Simulation summary

r²SCAN+rVV10 gives K4Np3VS8 (space group R-3m) a PDOS(E_F) of neptunium 6d orbitals per eV per atom of Np of 0.071, a PDOS(E_F) of neptunium 5f orbitals per eV per atom of Np of 0.75, a PDOS(E_F) of vanadium 3d orbitals per eV per atom of V of 0.20 and a PDOS(E_F) of sulfur 3p orbitals per eV per atom of S of 0.061.

r²SCAN gives Au₂SrGe (space group Cmcm) a PDOS(E_F) of strontium 4d orbitals per eV per atom of Sr of 0.37, a PDOS(E_F) of gold 5d orbitals per eV per atom of Au of 0.084, a PDOS(E_F) of germanium 4s orbitals per eV per atom of Ge of 0.039 and a PDOS(E_F) of germanium 4p orbitals per eV per atom of Ge of 0.51.

r²SCAN gives Al₂Pd₂TiMg (space group P3̄m1) a PDOS(E_F) of titanium 3d orbitals per eV per atom of Ti of 1.81, a PDOS(E_F) of palladium 4d orbitals per eV per atom of Pd of 0.25 and a PDOS(E_F) of aluminum 3p orbitals per eV per atom of Al of 0.40.

r²SCAN gives ZnAu₂Ca (space group Pnma) a PDOS(E_F) of calcium 3d orbitals per eV per atom of Ca of 0.35, a PDOS(E_F) of gold 5d orbitals per eV per atom of Au of 0.050 and a PDOS(E_F) of zinc 3d orbitals per eV per atom of Zn of 0.005.

r²SCAN+U+rVV10 gives Cu₄Ca₃CsCl₁₂ (space group R32) a PDOS(E_F) of calcium 3d orbitals per eV per atom of Ca of 0.055, a PDOS(E_F) of copper 3d orbitals per eV per atom of Cu of 2.17 and a PDOS(E_F) of chlorine 3p orbitals per eV per atom of Cl of 0.33.

r²SCAN gives Rh₄La₂SbAs₃ (space group P4̄m2) a PDOS(E_F) of arsenic 4p orbitals per eV per atom of As of 0.35.

r²SCAN predicts that WTi₃ (space group Cmcm) has a PDOS(E_F) of titanium 3d orbitals per eV per atom of Ti of 1.32 and a PDOS(E_F) of tungsten 5d orbitals per eV per atom of W of 0.78.

r²SCAN gives LiNb8O14 (space group Pbam) a PDOS(E_F) of niobium 4d orbitals per eV per atom of Nb of 0.40 and a PDOS(E_F) of oxygen 2p orbitals per eV per atom of O of 0.045.

r²SCAN predicts that Fe₃B (space group Cmcm) has a PDOS(E_F) of iron 3d orbitals per eV per atom of Fe of 0.38 and a PDOS(E_F) of boron 2p orbitals per eV per atom of B of 0.17.

r²SCAN predicts that Au₄AgLa₂Ge₃ (space group P4̄m2) has a PDOS(E_F) of lanthanum 5d orbitals per eV per atom of La of 0.92, a PDOS(E_F) of lanthanum 4f orbitals per eV per atom of La of 0.13, a PDOS(E_F) of silver 4d orbitals per eV per atom of Ag of 0.057, a PDOS(E_F) of gold 5d orbitals per eV per atom of Au of 0.11, a PDOS(E_F) of germanium 4s orbitals per eV per atom of Ge of 0.039 and a PDOS(E_F) of germanium 4p orbitals per eV per atom of Ge of 0.38.

r²SCAN gives YNi4Sn12 (space group Im-3) a PDOS(E_F) of yttrium 4d orbitals per eV per atom of Y of 0.36, a PDOS(E_F) of nickel 3d orbitals per eV per atom of Ni of 0.19, a PDOS(E_F) of tin 5s orbitals per eV per atom of Sn of 0.054 and a PDOS(E_F) of tin 5p orbitals per eV per atom of Sn of 0.33.

r²SCAN+rVV10 gives ZrSeI (space group Pmmn) a PDOS(E_F) of zirconium 4d orbitals per eV per atom of Zr of 0.90, a PDOS(E_F) of selenium 4p orbitals per eV per atom of Se of 0.12 and a PDOS(E_F) of iodine 5p orbitals per eV per atom of I of 0.085.